First-principles data

Ba5CaSi12 in Cm, no. 8, near configuration by DFT (r2SCAN) => closest separation of the Ca atom pair 3.969 angstrom
Sr7CaSb2As2 in C2, no. 5, intermediate pair configuration by DFT (r2SCAN) => closest separation of the Ca atom pair 5.229 angstrom
CaHf5Al2N2 in P-1, far pair by DFT (r2SCAN) => closest separation of the Ca atom pair 4.742 angstrom